Computed values

HSE06 gives Ba3Ti2Nb2O12 (Pn-3m) a volume of 13.3 Å³/atom.
HSE06+D3 gives Cd4Mg3CaGe8N16 (P1) a volume of 12.3 Å³/atom.
r²SCAN+rVV10 predicts that Cs2PdAu2 (Cmcm) has a volume of 32.5 Å³/atom.
HSE06+D3 predicts that CaCdInOHS3 (P3m1) has a volume of 19.0 Å³/atom.
PBEsol gives Ba2Sc8Ni7Sb8S2 (P-4m2) a volume of 20.6 Å³/atom.
r2SCAN gives Sn2Hf11N10 (P-6m2) a volume of 13.1 Å³/atom.
r2SCAN gives Ti4Cs18O17 (P-1) a volume of 26.0 Å³/atom.
r²SCANh gives Sn7Ge15IrO48P (P1) a volume of 13.0 Å³/atom.
r2SCAN gives TcIn3Ba4O12 (Im-3m) a volume of 14.7 Å³/atom.
PBEsol gives GaOsMo5Si (P4mm) a volume of 14.6 Å³/atom.
r2SCAN gives Be2Pt3Lu (P6/mmm) a volume of 14.6 Å³/atom.
r²SCAN+rVV10 predicts that Cs2Te2 (Cmce) has a volume of 45.7 Å³/atom.